Q: What does r²SCAN+rVV10 give for NdSI (R-3m)?
A: The density is 4.97 g/cm³ and the energy relative to competing phases is -3 meV per atom.
Measurements on NdSI (R-3m) find a density of 5.01 g/cm³ (rhombohedral, X-ray density).

Task: estimate the r2SCAN result for GeAs (C2/m).
Answer: density 4.75 g/cm³, energy relative to competing phases -13 meV per atom and cohesive energy 3.42 eV atom⁻¹
When it is measured, the density is 5.37 g/cm³ (SiAs type, directly measured density).

Q: What does r²SCAN0 give for Hf7NbO16 (P1)?
A: The density is 9.73 g/cm³ and the energy relative to competing phases is 8 meV per atom.

Q: What does r2SCAN give for ordered ZnGe0.5Si0.5As2 (I-4)?
A: The density is 5.01 g/cm³, the energy relative to competing phases is 0 meV per atom and the cohesive energy is 3.13 eV atom⁻¹.